Calculated properties

cubic strontium hafnate by r2SCAN => K0 180 GPa
Sn2Pb3Si3 in Pm, #6 by PET-OMat-S (machine-learned potential) (remark: doubtful: it relaxed to a cell whose proportions differ from the given one's by over 8%) => K0 38 GPa
Al4Sb3P in P-43m by PET-OMAD-S (machine-learned potential) => K0 57 GPa
NbSiC2 in P63mc, #186 by SevenNet-l3i5 (machine-learned potential) => K0 179 GPa
Ge6Sn2Se7Te in Pm, #6 by PET-OMAD-S (machine-learned potential) => K0 42 GPa
Sn3Si7 in R3m, #160 by LDA => K0 76 GPa
Li2TaOsO6 in R3, #146 by MACE-MPA-0 (machine-learned potential) => K0 122 GPa
TiPdSi in F-43m, #216 by PBEsol => K0 159 GPa
InScO3 in C2/m, #12 by SevenNet-0 (machine-learned potential) => K0 133 GPa
hexagonal tungsten carbide in P-6m2, #187, fixed WN cell by LDA => K0 463 GPa; vs experiment: unstrained WC (WC type, P-6m2): bulk modulus = 384 GPa
Tl2ClBr in P4/mmm, #123 by LDA => K0 33 GPa
Ba3Ti2SnO9 in Cmm2, #35 by SevenNet-l3i5 (machine-learned potential) => K0 126 GPa
NbW2GeSi5 in Cm, #8 by PET-OMat-S (machine-learned potential) => K0 191 GPa
cubic sodium antimonide in Fm-3m, #225 by PBEsol => K0 23 GPa
NiHfO3 in R-3 by PET-OMat-S (machine-learned potential) => K0 163 GPa
NaAlGe in F-43m by r2SCAN => K0 51 GPa
rock-salt NaCl in Fm-3m, #225 by PBEsol+SOC => K0 26 GPa; vs experiment: bulk modulus = 23.8 GPa (302 K, ultrasonic)
WMoN2 in Pmm2, #25 by PBE => K0 355 GPa
MgHg4S4Se in R3m, #160 by PET-OMat-S (machine-learned potential) => K0 48 GPa
Nb (niobium metal) in Im-3m, #229 by PBE => K0 170 GPa; vs experiment: bulk modulus = 171 GPa (isothermal, K' fixed at ultrasonic value, high-pressure X-ray diffraction)
bct Sn in I4/mmm by PET-OMat-S (machine-learned potential) => K0 49 GPa; vs experiment: bulk modulus = 56.65 GPa (body-centered tetragonal, high-pressure phase, extrapolated to zero pressure, diamond anvil XRD)
TiRuWN3 in Pm, #6 by MACE-MPA-0 (machine-learned potential) => K0 214 GPa
SiPN3 in Amm2, #38 by PET-OMat-S (machine-learned potential) (remark: doubtful: the cell is unstable against strain in DFT) => K0 218 GPa
In2AlSb3 in I-4m2 by PBEsol => K0 46 GPa
In3Al2PSb4 in R3m by PET-MAD-S 1.6 (machine-learned potential) => K0 49 GPa
Cs2NaAlF6 in Fm-3m, #225, fixed Cs2NaFeF6 cell by CHGNet 0.3.0 (machine-learned potential) => K0 28 GPa
SnGe3S4 in Cm, #8 by PET-OMAD-S (machine-learned potential) => K0 33 GPa
GeSi2 in P-3m1 by PBE => K0 79 GPa
Be5Zn in P6/mmm, #191, fixed Be5Sc cell by PBE => K0 70 GPa
Sn2GeSi in Pmm2, #25 by PBE => K0 48 GPa
Sn5SeTe4 in C2/m, #12 by PET-OMat-S (machine-learned potential) => K0 40 GPa
Ga5AlAs6 in P3m1 by PBEsol => K0 71 GPa